Within WC, Al substituting for Zn in YRh2Zn3 (P6/mmm) (1 in 18) (remark: doubtful: it includes the strain energy of another functional's geometry) is found to have a substitution energy E_sub of -0.72 eV.